(010) Cu2SiSe3 surface [Cc], 5.8 Å thick layer / HSE / EA 5.43 eV
Al5P2Sb3 [Imm2], (100) surface, 8.3 Å film / sX-LDA / EA 4.26 eV
In2Sb4Se4Te5, free-standing 2D crystal / r²SCAN (remark: doubtful) / EA 4.75 eV
YAl3O6, (100) film, about 10 Å thick (on the ordered crystal's own axes) / DFT-LDA / EA 2.88 eV